DFT results

MFM capacitor at V = 0 (film: Pca21 ZrO2 (001), both electrodes: TiN (111) with Ti termination), 8 cation planes thick, rock-salt TiN strained to fit the film, abrupt single-domain model, polarization counted from cubic fluorite, with 1 O removed for each outermost cation at its top interface, polarized away from the top interface | r2SCAN+rVV10 (remark: not checked against measurements) | out-of-plane strain in the film's middle (relative to the bulk at the same in-plane lattice) 0.2 % | mean out-of-plane polar cation-anion offset in the bulk 0.29 Å